Crystal, Space group, Case, Functional, Remark, Result
LiYPdSn, "F-43m, no. 216", -, PBEsol, -, bulk modulus 92 GPa
Rb2CsTcO4, "I-4, no. 82", -, HSE06, -, atomic volume 23 Å^3/atom
TiNbO4, Cmmm, -, r²SCAN, -, average DOS within approximately ±0.2 eV of the Fermi level 0.574 states/eV per atom
AsOF, "Pna2_1, no. 33", -, HSE06+D3(BJ), -, atomic volume 17 Å^3/atom
BaCu2Te2, P-3m1, -, PBEsol, -, atomic volume 26 Å^3/atom
CaGe2O5, "P-1, no. 2", +1% (100) biaxial strain, PBEsol, -, lowest zone-center optical phonon frequency (negative if imaginary) 98.53 cm⁻¹
SrIn2O4, "Pnma, no. 62", "(001)-plane biaxial strain: +1.6%, cell clamped out of plane", r²SCAN, without LO-TO splitting, highest-frequency Γ mode without LO–TO splitting 587 cm⁻¹
CaCdCu4O6, "Pmm2, no. 25", +1.5% (100) biaxial strain, r²SCAN, -, atomic volume 12 Å^3/atom
ordered GaP0.5Sb0.5, "I-42d, no. 122", -, PET-OMAD-S+D3(BJ) (machine-learned potential), -, atomic volume 23 Å^3/atom
Zr2N, "I4_1/amd, no. 141", "(001)-plane biaxial strain: +4.5%, cell clamped out of plane", mBEEF, -, average DOS within approximately ±0.2 eV of the Fermi level 0.499 states/eV per atom; E_strained − E_unstrained 75.16 meV/atom; mean in-plane normal stress in the tension-positive convention 14.79 GPa
Mo2Co, I4/mcm, -, r²SCAN, -, density 10.04 g/cc; mean nearest-neighbour (NN) spacing 2.478 Å; lattice constant a 5.904 Å; c-axis lattice parameter 4.759 Å; average distance from the Mo site to its 15 nearest neighbors 2.871 Å
LuSc3S3O4, "Amm2, no. 38", -, optB86b-vdW, doubtful: it includes the strain energy of another functional's geometry, excess enthalpy over a mechanical mixture of Amm2 Lu4S3O4 and Amm2 Sc4S3O4 16.68 meV/atom